* amorphous Ga-Zn oxide (Ga:Zn = 1:1), O atom (neighbours Ga at 1.88 Å (which has 4 O), Ga at 1.92 Å (4 O), Ga at 1.98 Å (4 O); 1.92 Å from the defect) at an O vacancy (charge +2; the missing O was bonded to 2 Ga and 2 Zn; nearest metals Ga at 1.8 Å, Ga at 2.4 Å, Zn at 2.5 Å, Zn at 2.8 Å and Zn at 2.8 Å): LAK on r2SCAN geometries (remark: such values missed their lab check; a learned potential made the glass; includes a lasting rearrangement of the glass) ¹⁷O quadrupolar coupling constant C_Q 5.81 MHz, η_Q 0.30
* a-InGaZnO (In:Ga:Zn = 4:1:1), O atom (bonded to 3 In and 1 Ga; 2.50 Å from the defect) at an O vacancy (charge +2; the missing O was bonded to 4 In; nearest metals In at 2.2 Å, In at 2.2 Å, In at 2.7 Å, In at 3.4 Å and In at 3.7 Å): LAK on r2SCAN geometries (remark: such values missed their lab check; a learned potential made the glass; includes a lasting rearrangement of the glass) ¹⁷O quadrupolar coupling constant C_Q -2.07 MHz
* a-InGaO (In:Ga = 1:1), O atom (bonded to 2 In and 1 Ga; 2.63 Å from the defect) at an O vacancy holding one H (charge -1; as H on metal; the missing O was bonded to 3 In and 1 Ga; nearest metals Ga at 1.7 Å, In at 1.8 Å, In at 2.5 Å, Ga at 3.6 Å and Ga at 3.7 Å): HSE06 on r2SCAN geometries (remark: such values missed their lab check; a learned potential made the glass; metals trap two of the electrons, and in HSE06 such forms are almost never as stable as charge +1) ¹⁷O quadrupolar coupling constant C_Q 5.74 MHz
* amorphous In-Ga-Zn oxide (In:Ga:Zn = 1:3:6), O atom (bonded to 1 In, 1 Ga and 2 Zn; 3.84 Å from the defect) at interstitial H (charge -1; as a hydroxyl; nearest metals Zn at 2.5 Å, Zn at 2.6 Å, Zn at 2.7 Å, Ga at 2.8 Å and Ga at 2.8 Å): LAK on r2SCAN geometries (remark: such values missed their lab check; a learned potential made the glass; metals trap two of the electrons, and in HSE06 such forms are almost never as stable as charge +1; the sign means little, as η is near 1) ¹⁷O quadrupolar coupling constant C_Q -3.29 MHz
* a-InGaZnO (In:Ga:Zn = 2:2:1), O atom (bonded to 1 In and 2 Ga; 3.29 Å from the defect) at interstitial H (charge +1; as a hydroxyl; nearest metals In at 2.6 Å, Ga at 2.6 Å, In at 2.7 Å, Ga at 2.7 Å and Ga at 3.0 Å): HSE06 on r2SCAN geometries (remark: such values missed their lab check; a learned potential made the glass) ¹⁷O quadrupolar coupling constant C_Q 5.79 MHz
* a-GaZnO (Ga:Zn = 1:2), O atom (bonded to 1 Ga and 3 Zn; 2.92 Å from the defect) at an O vacancy holding two H (charge 0; as two H on metals; the missing O was bonded to 2 Ga and 1 Zn; nearest metals Ga at 1.8 Å, Zn at 2.0 Å, Zn at 2.5 Å, Zn at 2.6 Å and Zn at 3.5 Å): LAK on r2SCAN geometries (remark: such values missed their lab check; a learned potential made the glass; includes a lasting rearrangement of the glass) ¹⁷O quadrupolar coupling constant C_Q -2.44 MHz
* amorphous InGaZnO4 of low density (5.24 g/cm³), O atom (neighbours Ga at 1.80 Å (which has 4 O), Zn at 1.91 Å (2 O), In at 2.12 Å (5 O); 3.22 Å from the defect) at an O vacancy (charge 0; the missing O was bonded to 2 In, 1 Ga and 1 Zn; nearest metals Ga at 1.6 Å, Zn at 1.7 Å, In at 2.5 Å, In at 3.2 Å and Ga at 3.8 Å): LAK on r2SCAN geometries (remark: such values missed their lab check; a learned potential made the glass; the sign means little, as η is near 1) ¹⁷O quadrupolar coupling constant C_Q -2.58 MHz, η_Q 0.89
* a-InGaZnO (In:Ga:Zn = 2:1:2), O atom (bonded to 2 In and 2 Zn at 2.07 to 2.10 Å), quenched structure 2, no defects: r2SCAN with semicore states (remark: such values missed their lab check; a learned potential made the glass) ¹⁷O quadrupolar coupling constant C_Q -1.91 MHz
* a-InGaZnO (In:Ga:Zn = 4:2:3), O atom (bonded to 2 Ga and 1 Zn; 3.67 Å from the defect) at interstitial H (charge +1; as a hydroxyl; nearest metals Zn at 2.4 Å, Zn at 2.5 Å, Ga at 2.6 Å, In at 2.7 Å and In at 2.8 Å): r2SCAN meta-GGA (remark: such values missed their lab check; a learned potential made the glass) ¹⁷O quadrupolar coupling constant C_Q 3.41 MHz, η_Q 0.38
* a-InGaO (In:Ga = 3:1), O atom (bonded to 2 In and 1 Ga; 3.19 Å from the defect) (the higher in coupling of 2 such) at an O vacancy (charge 0; the missing O was bonded to 3 In and 1 Ga; nearest metals In at 1.9 Å, In at 2.2 Å, In at 2.5 Å, Ga at 3.1 Å and Ga at 3.5 Å): LAK on r2SCAN geometries (remark: such values missed their lab check; a learned potential made the glass; it may ionize in a larger cell; includes a lasting rearrangement of the glass) ¹⁷O quadrupolar coupling constant C_Q 4.60 MHz
* a-InGaZnO (In:Ga:Zn = 2:1:3), O atom (bonded to 1 In, 1 Ga and 1 Zn at 1.86 to 2.22 Å), quenched structure 2, no defects: r2SCAN meta-GGA (remark: such values missed their lab check; a learned potential made the glass) ¹⁷O quadrupolar coupling constant C_Q 4.41 MHz, η_Q 0.73
* a-InGaZnO (In:Ga:Zn = 10:1:1), O atom (bonded to 4 In; 2.80 Å from the defect) at an O vacancy (charge 0; the missing O was bonded to 3 In; nearest metals In at 1.5 Å, In at 1.9 Å, In at 2.6 Å, In at 3.0 Å and In at 3.5 Å): r2SCAN meta-GGA (remark: such values missed their lab check; a learned potential made the glass) ¹⁷O quadrupolar coupling constant C_Q 1.38 MHz, η_Q 0.89
* a-InZnO (In:Zn = 1:1), O atom (neighbours Zn at 1.92 Å (which has 4 O), Zn at 2.02 Å (4 O), In at 2.13 Å (6 O), Zn at 2.45 Å (5 O); 2.28 Å from the defect) at an O vacancy (charge 0; the missing O was bonded to 1 In and 3 Zn; nearest metals In at 1.5 Å, Zn at 1.7 Å, Zn at 2.4 Å, Zn at 2.4 Å and In at 3.4 Å): LAK on r2SCAN geometries (remark: such values missed their lab check; a learned potential made the glass; the sign means little, as η is near 1) ¹⁷O quadrupolar coupling constant C_Q -2.64 MHz, η_Q 0.94
* a-InGaZnO (In:Ga:Zn = 1:1:2), O atom (bonded to 1 In, 1 Ga and 2 Zn at 1.88 to 2.33 Å), quenched structure 4, no defects: r2SCAN meta-GGA (remark: such values missed their lab check; a learned potential made the glass) ¹⁷O quadrupolar coupling constant C_Q -2.92 MHz, η_Q 0.23
* a-InGaZnO (In:Ga:Zn = 1:1:4), O atom (bonded to 3 In and 1 Zn; 3.87 Å from the defect) at interstitial H (charge -1; as H on metal; nearest metals In at 1.8 Å, Ga at 2.4 Å, Zn at 2.6 Å, Zn at 2.7 Å and Ga at 3.3 Å): HSE06 on r2SCAN geometries (remark: such values missed their lab check; a learned potential made the glass; usually not the lowest form at this charge) ¹⁷O quadrupolar coupling constant C_Q 2.40 MHz
* a-InZnO (In:Zn = 2:1), O atom (bonded to 2 In and 1 Zn; 3.71 Å from the defect) at an O vacancy (charge +2; the missing O was bonded to 3 In; nearest metals In at 2.1 Å, In at 2.6 Å, In at 3.4 Å, In at 3.5 Å and In at 3.5 Å): r2SCAN meta-GGA (remark: such values missed their lab check; a learned potential made the glass) ¹⁷O quadrupolar coupling constant C_Q 4.85 MHz, η_Q 0.55
* a-InGaZnO (In:Ga:Zn = 3:1:2), O atom (bonded to 3 In and 1 Zn; 3.86 Å from the defect) at interstitial H (charge -1; as a hydroxyl; nearest metals Zn at 2.2 Å, In at 2.4 Å, In at 2.6 Å, In at 2.7 Å and Ga at 3.0 Å): r2SCAN meta-GGA (remark: such values missed their lab check; a learned potential made the glass; metals trap two of the electrons, and in HSE06 such forms are almost never as stable as charge +1) ¹⁷O quadrupolar coupling constant C_Q 3.38 MHz, η_Q 0.81
* a-InGaZnO (In:Ga:Zn = 2:1:1), O atom (bonded to 2 In and 1 Ga; 2.61 Å from the defect) at interstitial H (charge -1; as H on metal; nearest metals In at 1.8 Å, In at 1.9 Å, Ga at 2.8 Å, In at 3.4 Å and Ga at 3.5 Å): LAK on r2SCAN geometries (remark: such values missed their lab check; a learned potential made the glass; usually not the lowest form at this charge; the sign means little, as η is near 1) ¹⁷O quadrupolar coupling constant C_Q 4.43 MHz
* In2O3 (amorphous), O atom (bonded to 4 In; 3.58 Å from the defect) at an O vacancy holding one H (charge +1; as H on metal; the missing O was bonded to 3 In; nearest metals In at 1.9 Å, In at 2.0 Å, In at 2.9 Å, In at 3.6 Å and In at 3.7 Å): r2SCAN meta-GGA (remark: such values missed their lab check; a learned potential made the glass) ¹⁷O quadrupolar coupling constant C_Q -3.18 MHz, η_Q 0.89
* Ga2O3 (amorphous), O atom (bonded to 2 Ga; 3.08 Å from the defect) at an O vacancy (charge +2; the missing O was bonded to 4 Ga; nearest metals Ga at 2.1 Å, Ga at 2.2 Å, Ga at 2.3 Å, Ga at 2.4 Å and Ga at 3.3 Å): r2SCAN meta-GGA (remark: such values missed their lab check; a learned potential made the glass) ¹⁷O quadrupolar coupling constant C_Q 4.86 MHz, η_Q 0.84
* amorphous Ga-Zn oxide (Ga:Zn = 1:5), O atom (bonded to 4 Zn; 3.90 Å from the defect) at an O vacancy (charge +2; the missing O was bonded to 4 Zn; nearest metals Zn at 2.1 Å, Zn at 2.3 Å, Zn at 2.3 Å, Zn at 2.4 Å and Zn at 2.9 Å): HSE06 on r2SCAN geometries (remark: such values missed their lab check; a learned potential made the glass) ¹⁷O quadrupolar coupling constant C_Q -1.91 MHz
* a-GaZnO (Ga:Zn = 5:1), O atom (bonded to 2 Ga and 1 Zn at 1.86 to 1.95 Å), quenched structure 1, no defects: HSE06 on r2SCAN geometries (remark: such values missed their lab check; a learned potential made the glass) ¹⁷O quadrupolar coupling constant C_Q 4.52 MHz
* a-InZnO (In:Zn = 1:3), O atom (bonded to 1 In and 3 Zn; 3.02 Å from the defect) at an O vacancy holding one H (charge +1; as H on metal; the missing O was bonded to 2 In and 2 Zn; nearest metals In at 2.1 Å, Zn at 2.2 Å, In at 2.5 Å, Zn at 2.7 Å and Zn at 2.7 Å): r2SCAN meta-GGA (remark: such values missed their lab check; a learned potential made the glass) ¹⁷O quadrupolar coupling constant C_Q 1.08 MHz, η_Q 0.82
* a-InGaZnO (In:Ga:Zn = 5:1:3), O atom (bonded to 3 In; 3.94 Å from the defect) at an O vacancy holding two H (charge 0; as two H on metals; the missing O was bonded to 2 In and 1 Zn; nearest metals In at 2.1 Å, In at 2.1 Å, Zn at 2.2 Å, In at 3.2 Å and Zn at 3.2 Å): LAK on r2SCAN geometries (remark: such values missed their lab check; a learned potential made the glass) ¹⁷O quadrupolar coupling constant C_Q 2.10 MHz